First-principles data

formula; space group; case; theory; computed energy band gap [eV]
Ti4CoHg3; P4/mmm; on the lattice of Ti4CoZn3; r2SCAN+rVV10; 0.00
SrRu2Se6; P-31m; -; LDA; 0.00
Ni3AuSn2Sb; Cm; +3% biaxial strain in the (001) plane, other dimensions held; HSE06; 0.00
ZrCoNiZn; F222; +3% biaxial strain in the (110) plane, other dimensions held; LDA; 0.00